r2SCAN+rVV10 predicts that RbPSe$_{3}$ (space group P3$_{1}$21) has a shear modulus of 7.7 GPa, a Young's modulus of 20.2 GPa, a Poisson ratio of 0.31, a density of 3.95 g/cm³, a hydrostatic bulk modulus of 17.4 GPa and a universal anisotropy index of 2.6.
r2SCAN+rVV10 shifted to the HSE06 gap gives C15H10N2O2S (space group Cc) a refractive index at long wavelengths of 1.82, an electronic permittivity of 3.30, a refractive index at 589 nm of 1.87, a birefringence at long wavelengths of 0.263, a birefringence at 589 nm of 0.304 and a Abbe number of 19.